Q: What does mBEEF give for a substitutional Au impurity at the Cu site in Ba4 Cu1 Mg2 Rh1 (No. 187) (1 of 4 replaced) (remark: doubtful: it includes the strain energy of another functional's geometry)?
A: The substitution energy is -1.8 eV.